Calculated properties

According to r2SCAN+rVV10 on a learned potential's paths, migration of the Li vacancy in Li$_2$SnSe$_3$ (lithium tin selenide) (Cc) (ion charge: 1, path: the easiest) has a migration barrier of 0.42 eV.
At the r2SCAN level, the (101) surface of SrNiGe3 (I4mm) (ending in Sr over Ge and Ni) shows a work function of 1.9 eV.
At the r2SCAN+U level, the (31-2) surface of Mg4MnO5 (C2/m) (ending in Mg4MnO5 over Mg4MnO5) shows an outer atoms move out from slab middle (O) of 0.01 Å, an outer atoms move out from slab middle (Mg) of -0.04 Å and an outer atoms move out from slab middle (Mn) of 0.06 Å.
According to HSE06, Sr on Rb's site in RbTi2Br9 (P2/c) (remark: further charges may be stable) has a transition level above valence band (+1/0) of 1.73 eV and a transition level below conduction band (+1/0) of 0.96 eV.
At the r2SCAN level, Fe2VSi (Fm-3m) shows a calculated band gap of 0.0 eV.
According to HSE06, Mg on Al's site next to interstitial Cu in α-Al2O3 (R-3c) (remark: Mg_Al–Cu_i(+2) can rearrange into a lower defect; Mg_Al–Cu_i can rearrange into a lower defect; shallow levels aren't counted) has a highest stable charge of 2 e.
According to r2SCAN with HSE06 band edges, the O vacancy (V$_\text{O}$) in Zn$_4$B$_6$O$_{13}$ (I$\bar{4}$3m) (at (x, y, z) = (0.14, 0.14, 0.42), Wyckoff 24g) (remark: further charges may be stable) has a zero phonon line (hole capture at charge 0) of 3.43 eV, a relaxation energy (hole capture at charge 0) of 1.87 eV, a mean phonon energy (hole capture at charge 0) of 77 meV, a lower bound on the Huang Rhys factor (hole capture at charge 0) of 24.2, a classical barrier to nonradiative capture (hole capture at charge 0) of 0.32 eV and an emission peak if radiative (hole capture at charge 0) of 1.55 eV.
At the HSE06 level, the C$_2$H$_8$Br$_3$CuNO (001) surface (P$\bar{1}$) (Br-terminated, with H and Cu beneath, from the bulk band edges) shows an electron affinity of 5.1 eV.
According to HSE06, migration of the La vacancy in hexagonal lanthana (q=-3) (remark: not checked against measurements) has a migration barrier (one hop, over the second shortest distance, 3.85 Å) of 1.69 eV.
At the r2SCAN level, the L12-ordered Cu$_3$Ag (111) surface (Cu$_3$Ag-terminated, with Cu$_3$Ag beneath) shows a tensile surface stress averaged over directions of 1.3 N/m.
According to r2SCAN, the (011) facet of La$_2$Sc$_2$O$_5$ (lanthanum scandium oxide) (Imma) (terminated by a half-occupied layer of ScO$_2$, with La beneath) has a work function of 2.7 eV.
At the r2SCAN level, the (110) surface of CuRh(SO4)2 (C2/m) (ending in O over S and 3 O) shows a surface energy of 0.6 J/m2.
According to r2SCAN+rVV10, RbH$_2$I$_3$ (P$\bar{1}$) has an exfoliation energy without relaxing the layer of 18.3 meV/Å², a layer spacing in the crystal of 10.55 Å and a shortest contact between layers of 2.43 Å.
According to r2SCAN, the intermetallic MgZrNi$_2$Bi$_2$ (110) surface (I$\bar{4}$2d) (MgZrNi$_2$Bi$_2$-terminated, with MgZrNi$_2$Bi$_2$ beneath) has a surface energy of 1.2 J/m2.
At the r2SCAN with HSE06 band edges level, Si on the N site (Si$_\text{N}$) in Ba$_2$VN$_3$ (barium vanadium nitride) (Cmce) (8f lattice site located at 0, 0.1, 0.37) shows an emission width at 300 K (hole capture at charge -1) of 0.36 eV.
At the r2SCAN with HSE06 band edges level, Bi on Cu's site in Bi2CuSbO6 (P21/c) (remark: further charges may be stable) shows a transition level above valence band (+2/0) of 1.75 eV and a transition level below conduction band (+2/0) of 1.13 eV.
At the r2SCAN+rVV10 level, the (001) facet of CeYb$_3$S$_6$ (cerium ytterbium sulfide) (P2$_1$/m) (Yb-terminated, with S beneath and, on the other side, S-terminated, with S and Ce beneath) shows a mean surface energy of 0.83 J/m² and a mean tensile surface stress averaged over directions of -0.2 N/m.
According to r2SCAN, the Al–Ti antisite pair in La$_3$AlTiS$_7$ (lanthanum aluminum titanium sulfide) (P6$_3$) (charge: 0) has an energy to exchange two nearby atoms of 1.71 eV.
According to r2SCAN with HSE06 band edges, the H interstitial (H$_\text{i}$) in CuHg$_2$InS$_4$ (copper mercury indium sulfide) (Pmn2$_1$) (growth conditions giving the lowest defect formation energy) has a formation energy with Fermi level at valence band top (charge +1) of 0.48 eV and a formation energy with Fermi level at valence band top (charge 0) of 1.19 eV.
At the HSE06 level, a Ta-on-Sc antisite defect (Ta$_\text{Sc}$) in double perovskite Ba$_2$ScTaO$_6$ (remark: further charges may be stable) shows a transition level above valence band (+2/-1) of 4.58 eV and a transition level below conduction band (+2/-1) of 0.08 eV.
According to r2SCAN with HSE06 band edges, the Ca vacancy (V$_\text{Ca}$) in ordered Sr$_{0.8}$Ca$_{0.2}$O (I4/m) has an emission width at 300 K (electron capture at charge -1) of 0.52 eV.
At the r2SCAN with HSE06 band edges level, In vacancy in Ag2ZnIn2S5 (Cm) (site 2a at 0.81 0 0.8, in the growth that favours it most) (remark: further charges may be stable) shows a formation energy with Fermi level in mid gap of 1.92 eV.
At the r2SCAN level, the lead hydroxychloride (101) surface (Pnma) (Cl-terminated, with H beneath) shows an outer atoms move out from slab middle (Cl) of -0.17 Å.
At the r2SCAN+rVV10 with HSE06 band edges level, interstitial Te in HgCd3Te4 (I-42m) (in the growth that favours it most) shows a formation energy with Fermi level in mid gap of 1.62 eV.
According to r2SCAN, an isolated Si solute atom in intermetallic CaPdIn (Pnma) (remark: it replaces In) has a heat of solution at saturation of 0.44 eV and a change of volume of -10.2 Å³ per solute atom.
At the r2SCAN level, the intermetallic BaRuZn$_2$Ga (110) surface (P4/mmm) (terminated by a half-occupied layer of Zn, with BaRuGa beneath) shows a work function of 3.5 eV.
According to PBE0, Mg on Hf's site next to Mg on Hf's site in monoclinic HfO2 (P21/c) (remark: Mg_Hf–Mg_Hf(-4) may not be converged) has a transition level above valence band (-2/-4) of 2.39 eV.
At the DD-RSH-CAM level, a Ba self-interstitial (Ba$_\text{i}$) in barium hexafluorohafnate (Cmme) (remark: further charges may be stable) shows a transition level above valence band (+2/+1) of 10.48 eV, a transition level below conduction band (+2/+1) of 2.78 eV, a transition level above valence band (+1/0) of 11.07 eV and a transition level below conduction band (+1/0) of 2.19 eV.
At the r2SCAN level, a neutral O vacancy in tetragonal SrHfO3 (I4/mcm) (site 4a at 0 0 0.25, O-rich) shows a change of net moment of 0.0 μB.
According to r2SCAN with HSE06 band edges, Fe on Al's site in La3AlO6 (Cmc21) has a zero phonon line (hole capture at charge -1) of 3.93 eV, a relaxation energy (hole capture at charge -1) of 1.23 eV, a mean phonon energy (hole capture at charge -1) of 54 meV, a lower bound on the Huang Rhys factor (hole capture at charge -1) of 22.8, a classical barrier to nonradiative capture (hole capture at charge -1) of 1.49 eV and an emission peak if radiative (hole capture at charge -1) of 2.70 eV.
According to r2SCAN with HSE06 band edges, Si on Al's site in Sr3Al3Ge2SbO14 (P321) (in the growth that favours it most) has a formation energy with Fermi level at valence band top (charge +1) of -2.95 eV and a formation energy with Fermi level at valence band top (charge -1) of 5.98 eV.
According to r2SCAN+rVV10, a self-trapped hole (STH) in 3R-molybdenum sulfide selenide (remark: no self-trapped carrier was found) has a trapping energy of 0.00 eV.